tetragonal Fe3 Pd2 Pt1 [P4/mmm, tetragonal], (110) surface, film thickness 3.8 Å by EAM (force field) → specific surface energy 2.1 J/m2
Fe2As [P4/nmm], (100) surface, 7.1 Å film by PBEsol → specific surface energy 1.8 J/m2
monoclinic As1 Ga3 In1 P1 Sb2 [Cm, monoclinic], (010) surface, film thickness 10.5 Å by r²SCAN (remark: doubtful: it includes the strain energy of another functional's geometry) → specific surface energy 0.5 J/m2
3R-CuRhO2, (10-10) surface, film thickness 3.5 Å by SCAN (remark: doubtful: it includes the strain energy of another functional's geometry) → specific surface energy 1.5 J/m2
monoclinic Ge1 Sn1 Te2 [Cm, monoclinic], (010) surface, film thickness 6.4 Å by PBEsol → specific surface energy 0.4 J/m2
cubic MgO (magnesium monoxide) [Fm-3m, cubic], (001) surface, film thickness 8.5 Å by r²SCAN (remark: doubtful: it includes the strain energy of another functional's geometry) → specific surface energy 1.2 J/m2; vs measured: surface energy = 1.2 J/m² ((001) face, extrapolated to 0 K)
MgAgAs-type ScAuSn, (110) surface, film thickness 16.1 Å by PBE → specific surface energy 1.3 J/m2
pyrite-type palladium diselenide, (100) surface, film thickness 12.4 Å by PBE (remark: doubtful: it includes the strain energy of another functional's geometry) → specific surface energy 0.0 J/m2
pseudobrookite-type magnesium dititanate, (001) surface, film thickness 15.0 Å by r²SCAN → specific surface energy 1.4 J/m2
orthorhombic N1 Ti1 Zr1 [Cmmm, orthorhombic], (010) surface, film thickness 11.5 Å by PBE → specific surface energy 2.4 J/m2
orthorhombic Ni1 Ru3 [Pmmm, orthorhombic], (110) surface, film thickness 6.5 Å by PET-OMat-S (machine-learned potential) → specific surface energy 2.3 J/m2
chalcopyrite silver gallium disulfide [I-42d, tetragonal], (110) surface, film thickness 10.0 Å by SevenNet-0 (machine-learned potential) → specific surface energy 0.4 J/m2
NbMo [Cmmm], (100) surface, 6.5 Å film by SevenNet-l3i5 (machine-learned potential) → specific surface energy 2.5 J/m2
Ti3CN2 [P-3m1], (10-10) surface, 5.2 Å film by LDA (remark: doubtful: it includes the strain energy of another functional's geometry) → specific surface energy 3.6 J/m2
tetragonal In1 N4 Sc2 Y1 [I-4m2, tetragonal], (100) surface, film thickness 9.4 Å by PBE → specific surface energy 0.9 J/m2
monoclinic As1 P1 Ta1 [C2/m, monoclinic], (100) surface, film thickness 4.0 Å by PET-OMat-S (machine-learned potential) → specific surface energy 0.9 J/m2